First-principles data

- PbFAt, Sb substituting for Pb in a sheet, 1 in 8: PBEsol (remark: doubtful) theoretical widest band gap in the vicinity of the Fermi level 0.455 eV
- LiScTi2O6 [Pmc21]: DD-r2SCANH theoretical widest band gap in the vicinity of the Fermi level 5.459 eV, theoretical energy of the lowest unoccupied state relative to the highest occupied state 5.459 eV
- Al5P2Sb3 [R3m]: HSE06 theoretical widest band gap in the vicinity of the Fermi level 1.059 eV, theoretical energy of the lowest unoccupied state relative to the highest occupied state 1.059 eV
- BaIn2Te4 [No. 66], bismuth replacing tellurium (Bi_Te) (site 1 of 2), 1 of 16 replaced: r2SCANh theoretical widest band gap in the vicinity of the Fermi level 1.083 eV, theoretical energy of the lowest unoccupied state relative to the highest occupied state 1.083 eV, total spin moment m_s of the cell 1 Bohr magnetons, largest atomic spin magnetic moment 0.410 Bohr magnetons
- In2GaAl5As8 [Pm]: HSE06 theoretical widest band gap in the vicinity of the Fermi level 1.721 eV, theoretical energy of the lowest unoccupied state relative to the highest occupied state 1.721 eV
- cubic perovskite strontium metasilicate, iridium replacing strontium (Ir_Sr), 1 of 8 replaced: vdW-DF2 (remark: doubtful) theoretical widest band gap in the vicinity of the Fermi level 0.873 eV
- magnesium indium selenide [No. 111], antimony replacing selenium (Sb_Se), 1 of 16 replaced: r2SCAN50 theoretical widest band gap in the vicinity of the Fermi level 3.770 eV, theoretical energy of the lowest unoccupied state relative to the highest occupied state 3.770 eV, total spin moment m_s of the cell 1 Bohr magnetons, largest atomic spin magnetic moment 0.564 Bohr magnetons
- FrY2F7 [Cmmm], neutral Y vacancy, 30-atom cell: DD-RSH-CAM (remark: doubtful) theoretical widest band gap in the vicinity of the Fermi level 6.689 eV
- Cd6Zn2SSe7 [No. 156], neutral missing cadmium atom (v_Cd) (site 4 of 6), 48-atom simulation cell: HSE06 theoretical widest band gap in the vicinity of the Fermi level 1.139 eV, theoretical energy of the lowest unoccupied state relative to the highest occupied state 0.000 eV, largest atomic spin magnetic moment 0.078 Bohr magnetons
- Ga2BP3 [No. 156], neutral missing gallium atom (v_Ga) (site 4 of 4), 48-atom simulation cell: LDA (remark: doubtful: the moment doesn't fit the electron count, so bands are partly filled on this k-mesh) theoretical widest band gap in the vicinity of the Fermi level 0.277 eV, theoretical energy of the lowest unoccupied state relative to the highest occupied state 0.000 eV
- SiGe [No. 11], neutral missing germanium atom (v_Ge) (site 1 of 3), 48-atom simulation cell: HSE06 theoretical widest band gap in the vicinity of the Fermi level 0.203 eV, theoretical energy of the lowest unoccupied state relative to the highest occupied state 0.000 eV; vs experimental value: Si0.5Ge0.5 (alloy, amorphous): optical gap = 1.43 eV (film, hydrogenated a-Si,Ge:H, about 50 at.% Ge, magnetron sputtered, Tauc plot)
- Mg5ZnO6 [No. 47]: mBJ theoretical widest band gap in the vicinity of the Fermi level 5.170 eV, theoretical energy of the lowest unoccupied state relative to the highest occupied state 5.170 eV
- rhombohedral barium metatitanate [No. 160]: r2SCAN50 theoretical widest band gap in the vicinity of the Fermi level 7.314 eV, theoretical energy of the lowest unoccupied state relative to the highest occupied state 7.314 eV; vs experimental value: BaTiO3 (tetragonal, P4mm): band gap = 3.3 eV
- orthorhombic lanthanum gallium oxide [No. 62], titanium replacing lanthanum (Ti_La), 1 of 8 replaced: HSE06 (remark: doubtful) theoretical widest band gap in the vicinity of the Fermi level 3.089 eV; vs experimental value: undoped LaGaO3 (orthorhombic perovskite, Pnma): band gap = 4.4 eV
- Sn2GeS3Se3 [No. 156]: HSE06+D3(BJ) theoretical widest band gap in the vicinity of the Fermi level 0.948 eV, theoretical energy of the lowest unoccupied state relative to the highest occupied state 0.948 eV
- HfSnS4 [No. 156]: HSE06+D3(BJ) theoretical widest band gap in the vicinity of the Fermi level 1.795 eV, theoretical energy of the lowest unoccupied state relative to the highest occupied state 1.795 eV
- titanite-type CaGe2O5 [C2/c], As substituting for Ge (6-fold site), 12.5% As: HSE06 theoretical widest band gap in the vicinity of the Fermi level 3.170 eV, theoretical energy of the lowest unoccupied state relative to the highest occupied state 0.000 eV
- anorpiment (As2S3) [P-1]: HSE06+D3(BJ) theoretical widest band gap in the vicinity of the Fermi level 2.645 eV, theoretical energy of the lowest unoccupied state relative to the highest occupied state 2.645 eV; vs experimental value: As2S3 (amorphous): optical gap = 2.34 eV (optical absorption)
- NaCd2InS4 [No. 121], neutral indium-on-sodium antisite defect (In_Na), 32-atom simulation cell: r2SCAN+D3(BJ) theoretical widest band gap in the vicinity of the Fermi level 1.260 eV, theoretical energy of the lowest unoccupied state relative to the highest occupied state 0.142 eV
- MgSc2VO6 [No. 1], neutral argon interstitial (Ar_i), 30-atom simulation cell: HSE06 theoretical widest band gap in the vicinity of the Fermi level 2.813 eV, theoretical energy of the lowest unoccupied state relative to the highest occupied state 2.813 eV, total spin moment m_s of the cell 3 Bohr magnetons, largest atomic spin magnetic moment 0.824 Bohr magnetons
- Sr3V2O8 [R-3m], S substituting for O (5-fold site), 1 in 32: AM05 theoretical widest band gap in the vicinity of the Fermi level 3.115 eV, theoretical energy of the lowest unoccupied state relative to the highest occupied state 3.115 eV; vs experimental value: undoped Sr3V2O8 (rhombohedral, R-3m): optical gap = 3.85 eV (fundamental absorption boundary, optical absorption)
- MgCd3S4 [No. 156], copper replacing magnesium (Cu_Mg), 1 of 4 replaced: LDA (remark: doubtful: the moment doesn't fit the electron count, so bands are partly filled on this k-mesh) theoretical widest band gap in the vicinity of the Fermi level 1.030 eV, theoretical energy of the lowest unoccupied state relative to the highest occupied state 0.000 eV
- Tl2TeCl2Br4 [C2/m], Cd substituting for Tl, 1 in 8: HSE06 (remark: doubtful: a missing or small moment may come from starting with too little spin, or none) theoretical widest band gap in the vicinity of the Fermi level 1.964 eV, theoretical energy of the lowest unoccupied state relative to the highest occupied state 0.000 eV
- chalcopyrite copper indium disulfide: r2SCAN+rVV10 theoretical widest band gap in the vicinity of the Fermi level 0.327 eV, theoretical energy of the lowest unoccupied state relative to the highest occupied state 0.327 eV; vs experimental value: band gap = 1.5 eV (tetragonal, direct)